First-principles data

Task: estimate the DFT-r2SCAN result for Sr3Ir4Ga2 (C2/m, no. 12).
Answer: mean Sr Bader volume 19.7 Å³, mean Ir Bader volume 27.1 Å³ and mean Ga Bader volume 18.4 Å³

Q: What does DFT-r2SCAN give for CoNi5As (P4/mmm, no. 123)?
A: The cell volume per atom is 11.7 Å³ per atom.

Q: What does DFT-r2SCAN give for Sc4NTe3 (Cmmm, no. 65)?
A: The Sc 3d PDOS per atom integrated over occupied states is 1.8, the EF-referenced center of mass of the occupied Sc 3d partial DOS is -2.62 eV, the N 2p PDOS per atom integrated over occupied states is 4.3, the EF-referenced center of mass of the occupied N 2p partial DOS is -4.24 eV, the Te 5s PDOS per atom integrated over occupied states is 1.7 and the EF-referenced center of mass of the occupied Te 5s partial DOS is -12.27 eV.

Task: estimate the DFT-r2SCAN result for Rb4CdV5O15Cl (P4, no. 75).
Answer: linear pressure coefficient of Eg 9.3 meV/GPa, calculated dE_g/d ln V -0.27 eV, calculated derivative of the smallest direct gap with respect to ln V 0.01 eV and bulk modulus B 29.2 GPa

Task: estimate the DFT-r2SCAN result for BiInSbO6 (P4_2nm, no. 102).
Answer: unscreened Drude ħω_p 2.08 eV, unscreened plasma energy (minimum over polarisation directions) 1.04 eV, lowest plasmon energy 1.23 eV, transparency bandwidth above the plasmon resonance 0.79 eV, solar absorptance αs (opaque) 77 % and visible light transmission (VLT) through a 10 nm film 77 %

Q: What does DFT-r2SCAN give for KLi6ZrO6 (R-3m, no. 166)?
A: The ħω_p is 1.57 eV, the root mean square (RMS) electron velocity on the Fermi surface is 1.52 ×10⁵ m/s, the product of resistivity and mean free path is 31.9 ×10⁻¹⁶ Ω m², the min. plasma freq. is 1.44 eV, the highest plasma frequency ωp in any direction is 1.82 eV and the resistivity–mean free path product along the best axis is 24.5 ×10⁻¹⁶ Ω m².

Q: What does DFT-r2SCAN give for Sr2AgIn (Fm-3m, no. 225)?
A: The ΔHf is -0.36 eV/atom.

Q: What does DFT-r2SCAN give for Sr2RuIrO6 (R-3, no. 148)?
A: The mean net atomic charge of Sr from Bader analysis is 1.63 e, the mean net atomic charge of Ru from Bader analysis is 1.94 e, the mean net atomic charge of Ir from Bader analysis is 1.66 e and the mean net atomic charge of O from Bader analysis is -1.14 e.